Computed values

| compound | symmetry | system | theory | remark | result |
|---|---|---|---|---|---|
| CuAu-ordered In0.5Ga0.5P | P-4m2 | C on the P site | a hydrogen-like model (on r2SCAN's band mass) | a hydrogen-like estimate | defect's acceptor level, above the valence-band top 0.04 eV; defect's deepest level, from the nearer band edge 0.04 eV |
| hexagonal Ga2S3 | P61 | Co on the Ga site | r2SCAN, against HSE06's band edges | - | defect's acceptor level, above the valence-band top 0.82 eV; defect's deepest level, from the nearer band edge 0.82 eV |
| sulphotsumoite (Bi3Te2S) | - | Cl interstitial | a hydrogen-like model (on r2SCAN+rVV10's band mass) | a hydrogen-like estimate | defect's acceptor level, above the valence-band top 0.00 eV; defect's deepest level, from the nearer band edge 0.00 eV |
| beta-Ga2O3 | C2/m | Zn on the Ga site | r2SCAN, against HSE06's band edges | - | defect's acceptor level, above the valence-band top 1.47 eV; defect's deepest level, from the nearer band edge 1.47 eV |
| GaAl7N8 | Cm | Ca on Ga's site | r2SCAN, against HSE06's band edges | - | defect's acceptor level, above the valence-band top 1.43 eV; defect's deepest level, from the nearer band edge 1.43 eV; peak of the defect's emission 3.09 eV; defect's classical barrier to capture 3.39 eV |
| tetragonal CuAlTe2 | I-42d | Pd on the Al site | r2SCAN, against HSE06's band edges | - | defect's acceptor level, above the valence-band top 0.81 eV; defect's deepest level, from the nearer band edge 0.83 eV |
| monoclinic Pb3TiO5 | P21 | K on the Pb site | r2SCAN, against HSE06's band edges | - | defect's acceptor level, above the valence-band top 0.64 eV; defect's deepest level, from the nearer band edge 0.64 eV |
| cubic ordered Ga0.25Al0.75Sb | P-43m | Ag on the Al site | r2SCAN+rVV10, against HSE06's band edges | - | defect's acceptor level, above the valence-band top 0.22 eV; defect's deepest level, from the nearer band edge 0.56 eV |